Bi4SSe3Te2 [C2/m, No. 12] / PBE+D4 (remark: without LO-TO splitting) / ω_max(Γ): 192 cm^-1
cubic zinc selenide(110) surface, 8.0 Å film / HSE06@PBE / calculated minimum direct band gap: 2.912 eV [experimental value: ZnSe (F-43m): band gap 2.7 eV (p-type)]
GdLaO3 (gadolinium lanthanum oxide) [P3m1, No. 156], (11-20)-oriented surface, 7.6 Å film / PBEsol / VBM depth below vacuum: 4.1 eV
C15 CaAl2 / PBEsol / a-axis length: 7.949 angstrom [experimental value: a = 8.04 Å (C15 (Cu2Mg type), diffraction)]
B2Te5 [I4/m, No. 87], neutral V_B center, 28-atom cell, Te-rich / RPBE (remark: doubtful: it includes the strain energy of another functional's geometry) / formation energy E_f: 1.2 eV
luzonite-type InGa3P4 [P-43m, No. 215] / PBEsol / VRH shear modulus G: 46.01 GPa / aggregate Young's modulus Y (VRH): 115.7 GPa / mixing enthalpy with respect to F-43m InP and F-43m GaP: 21.05 meV per atom / Poisson's ratio from the Hill-averaged bulk and shear moduli: 0.257 / empirical Vickers hardness estimate: 6.947 GPa / longitudinal acoustic velocity (polycrystalline average): 5.685 km s⁻¹
Bi2Sb2SeTe5 [R3m] / LDA (remark: doubtful: it includes the strain energy of another functional's geometry) / ΔE_f: -0.2 eV per atom
monoclinic Li2ZrO3 [C2/c], (010) surface, 4.5 Å film / PBE / nearest-neighbor distance averaged over all atoms: 2.038 angstrom / vertical distance between the film's topmost and bottommost nuclei: 3.247 angstrom / minimum nearest-neighbour distance: 1.967 angstrom
β-WB [Cmcm], neutral B vacancy, 28-atom cell / PBEsol / electronic DOS in a window of about ±0.4 eV centered on the Fermi energy: 0.376 states/eV per atom
Ga8TeSe7 [P3m1, No. 156], neutral V_Se center (site 5 of 7), 48-atom cell / LDA / calculated E_gap (HOMO-LUMO): 0.119 eV
Hf-Zr compound HfZr [P-6m2, No. 187], neutral V_Hf center, 36-atom cell / PBE / average outward movement of the atoms coordinating the defect site: -0.008 angstrom / largest displacement magnitude among host-lattice atoms: 0.030 angstrom
Ge3Si3N8 [P-6], neutral Si-on-Ge antisite, 28-atom cell / HSE06@PBE / calculated largest spacing between adjacent energy levels near the Fermi level: 4.849 eV / calculated E_gap (HOMO-LUMO): 4.849 eV
gray As [R-3m], sheet, 1 layer / PBEsol+D3(BJ) / energy of cleavage: 1.0 J/m²
KSn2AsBr2 [P-6m2], neutral As-on-Br antisite, 24-atom cell / r2SCAN / calculated largest spacing between adjacent energy levels near the Fermi level: 0.385 eV
Pb3Se2Te(001) surface [Immm, No. 71], 6.6 Å film / LDA / electron work function: 4.5 eV
PtNi3Al4 [R3], Ga substituting for Al (next to 6 Al, 6 Ni and 1 Pt), 12.5% Ga / PBEsol / a-axis length: 6.585 angstrom / c-axis lattice parameter: 8.109 angstrom / average nearest-neighbor distance at the 13-coordinate dopant site: 2.689 angstrom / volume change per atom: 0.109 %
SnGeTe2 [Cm], (010) surface, 4.3 Å film / PBEsol / VBM depth below vacuum: 4.4 eV
ferroelectric LiNbO3 [R3c], (11-20) surface, 10.3 Å film / PBEsol / E_surf: 1.1 J/m²
CsLi2I3 (cesium lithium iodide) [Immm, No. 71] / MACE-MPA-0 (machine-learned potential) / volume: 38 Å^3/atom
HfZrN2 [P-3m1] / LDA / electronic DOS in a window of about ±0.4 eV centered on the Fermi energy: 0.252 states/eV per atom
NbMoSi3C5 [Cm, No. 8] / r2SCAN / average distance d_avg from Nb to the 4 nearest atoms: 2.085 angstrom / average distance d_avg from Mo to the 4 nearest atoms: 2.079 angstrom
GeBi2Te4 [R-3m], sheet, 2 layers / r2SCAN+rVV10 / m_h* (harmonic average over directions): 0.257 m_e
MgIn2TiN4 [P-6m2] / PBEsol / ΔE_f: -0.5 eV per atom
Co-Pd compound CoPd [R-3m, No. 166], neutral Pd_Co center, 32-atom cell / PBEsol / average outward movement of the atoms coordinating the defect site: 0.049 angstrom / largest displacement magnitude among host-lattice atoms: 0.051 angstrom
Sc3AlN4 (scandium aluminum nitride) [R-3m, No. 166], S_N center (next to 6 Sc), 6.25% S / revTPSS / calculated E_gap (HOMO-LUMO): 0.000 eV
Zr2AlC MAX phase, neutral V_Al center, 32-atom cell, from the pure elements / PBEsol / formation energy E_f: 2.6 eV
Sn2GeSeTe2(11-20) surface [P3m1, No. 156], 8.7 Å film / r2SCAN / calculated minimum direct band gap: 0.982 eV
Nb2Cr2CN [P4mm], (110) surface, 8.6 Å film / PBEsol (remark: doubtful) / electronic DOS in a window of about ±0.2 eV centered on the Fermi energy: 0.617 states/eV per atom
aluminum nitride(110) surface [F-43m, No. 216], 7.7 Å film / PBE / electron affinity: 3.0 eV [experimental value: AlN (phase not stated): electron affinity 1.9 eV (clean surface, approximate)]
B2 NiAl [Pm-3m], neutral Al-on-Ni antisite, 32-atom cell, Ni-rich / MACE-MPA-0 (machine-learned potential) / formation energy E_f: 3.2 eV
A-type lanthanum oxide(001) surface, 18.1 Å film / vdW-DF-cx / calculated band-gap energy: 3.9 eV [experimental value: bulk La2O3 (P-3m1): band gap 6.0 eV (indirect, approximate)]
Ag3CuSn2 [Immm], (010) surface, 8.4 Å film / PBEsol / nearest-neighbor distance averaged over all atoms: 2.728 angstrom / vertical distance between the film's topmost and bottommost nuclei: 6.716 angstrom / minimum nearest-neighbour distance: 2.623 angstrom